Computed values

β-Ta2N(10-10) on top of rhombohedral Fe2O3(01-12) by r²SCAN+rVV10 with HSE06 band edges (remark: this method failed a lab check: a barrier's change between two metals on one substrate) → n-type SBH 1.07 eV, p-type SBH 2.37 eV
Hf2Cu on SiGe(100) by r²SCAN with HSE06 band edges (remark: this method failed its lab check) → n-type SBH 0.76 eV, p-type SBH 0.27 eV
VAu2 on AlN(000-1) by r²SCAN with HSE06 band edges (remark: this method failed its lab check) → n-type SBH 2.83 eV, p-type SBH 2.78 eV
Cmcm YGe(001) on P-4m2 Si3Ge(210) [diamond structure (310)] by r²SCAN+rVV10 with HSE06 band edges (remark: this method failed a lab check: a barrier's change between two metals on one substrate) → n-type SBH 0.40 eV, p-type SBH 0.42 eV